Computed values

At the r2SCAN+U level, the calcium iron fluoride CaFeF6 in Cc, no. 9 (element: Li) shows a calculated band gap after filling with lithium of 4.05 eV.

According to r2SCAN+U, CoF8Ge in P21/c, no. 14 has a calculated band gap after filling with lithium of 2.77 eV.

According to r2SCAN+U, MgCr2O7 (magnesium bichromate) in C2, no. 5 (element: Li) has a calculated band gap after filling with lithium of 0.43 eV.